Al<sub>2</sub>Co<sub>4</sub>NbTi [P-4m2, no. 115], -1% (001) biaxial strain; PET-OMat-S (machine-learned potential); strain energy E<sub>s</sub> 2.364 meV per atom; half-trace of the in-plane stress tensor (compression negative) -2.929 GPa
GeO<sub>6</sub>Si<sub>2</sub> [C222, no. 21], uniaxially strained by -1.5% along [001]; PBE+D3(BJ); strain energy E<sub>s</sub> 0.679 meV per atom; σ (uniaxial, tension positive) -0.977 GPa